Computed values

Within SG4, the (010) facet of LiCs2Sb (Cmcm, orthorhombic) (17.5 Å film) is found to have an EA of 1.7 eV.